Crystal; System; Functional; Remark; Hf 4f7/2 binding energy shift relative to the substrate peak [eV]; Hf 4f7/2 CLS in the initial-state approximation, relative to the substrate peak [eV]; Hf 4f7/2 final-state shift vs. the substrate line [eV]
HfO2(-111) (monoclinic, hydroxylated, 2.3 terminal OH nm⁻² + 2.3 bridging OH nm⁻²); "surface Hf atom (bonded to 6 O, and to 2 F of the adsorbate; 2.0 Å below the adsorbate-free surface's top heavy atom) beside the adsorbed product of the step O-MoF5* + H2O → O-MoF4(OH)* + HF (earlier: MoF6 binds at O-H and loses F as HF), coverage 0.76 per nm²"; r2SCAN ΔSCF on r2SCAN+rVV10 geometries; "its lab check passed, but had no case like this; the product may have lower forms; less sure for a transition metal in a compound"; 0.38; 0.26; 0.12